Formula	Space group	System	Functional	Result
WCrSr2O6	#87	-	PBEsol	E_form -2.61 eV/atom
Mg3Cd2Se5	I-4m2	on the lattice of Mg3Hg2Se5	HSE06	calculated E_gap 2.45 eV